Computed values

formula & case & method & remark & C_Q (e²qQ/h) of ¹⁷O [MHz] & electric field gradient asymmetry parameter \\
\hline
amorphous InGaZnO4 & O atom (bonded to 1 In, 1 Ga and 2 Zn; 3.18 Å from the defect) at an O vacancy (charge 0; the missing O was bonded to 1 Ga and 2 Zn; nearest metals Ga at 1.5 Å, Zn at 1.5 Å, Zn at 2.2 Å, Ga at 3.2 Å and Ga at 3.6 Å) & r²SCAN & such values missed their lab check; a learned potential made the glass & 2.68 & 0.43 \\